Simulation summary

When TlNaLi2Cl6 (Pmm2) (at 4.5 GPa) is calculated with PBEsol, the density is 3.783 g/cm³, the mean distance to the nearest neighbour is 2.404 Å and the mean distance from the Tl site to its 12 nearest neighbours is 3.100 Å.
We ran r²SCAN+rVV10 on NbMoTe4 (Cm) and found that its density is 7.421 g/cm³, its mean distance to the nearest neighbour is 2.738 Å, its lattice constant a is 13.86 Å, its lattice constant b is 3.637 Å, its lattice constant c is 6.282 Å and its β of the conventional cell is 98.76 °.
When CsCl-type caesium auride ([001] axis strained uniaxially by +1.2%) is calculated with PBE, the density is 6.516 g/cm³, the mean distance to the nearest neighbour is 3.794 Å, the shortest distance from Au to its first shell of neighbours is 3.794 Å, the longest distance from Au to its first shell of neighbours is 3.794 Å and the mean transverse strain is -0.285 %. When unstrained CsAu (CsCl type, Pm-3m) is measured, the density is 7.065 g/cm³.
When ordered In$_{0.5}$Al$_{0.5}$Sb (F$\bar{4}$3m, no. 216) is calculated with PBEsol, the density is 5.049 g/cm³, the mean distance to the nearest neighbour is 2.709 Å, the lattice constant a is 12.66 Å and the mean distance from the Sb site to its 4 nearest neighbours is 2.742 Å.
When Pb$_2$CGe (R3m, no. 160) is calculated with PBEsol, the density is 8.387 g/cm³, the mean distance to the nearest neighbour is 2.411 Å, the lattice constant a is 4.046 Å, the lattice constant c is 20.91 Å and the mean distance from the Pb site to its first shell of neighbours is 2.388 Å.
We ran LDA on ZrHfO4 (P21) and found that its density is 8.239 g/cm³, its mean distance to the nearest neighbour is 2.063 Å, its lattice constant a is 5.063 Å, its lattice constant b is 5.160 Å, its lattice constant c is 5.220 Å and its β of the conventional cell is 99.49 °.
When MgNiO$_2$ (P$\bar{3}$m1, no. 164) is calculated with PBE, the density is 5.097 g/cm³, the mean distance to the nearest neighbour is 2.103 Å, the lattice constant a is 2.994 Å and the lattice constant c is 14.48 Å.
When stannite Cu$_2$HgSnSe$_4$ is calculated with PBEsol, the density is 6.557 g/cm³, the mean distance to the nearest neighbour is 2.449 Å, the lattice constant a is 5.816 Å, the lattice constant c is 11.41 Å and the mean distance from the Hg site to its 4 nearest neighbours is 2.662 Å. Measurements on it find a density of 6.45 g/cm³ (tetragonal, experimental density) and a = 5.814 Å (tetragonal).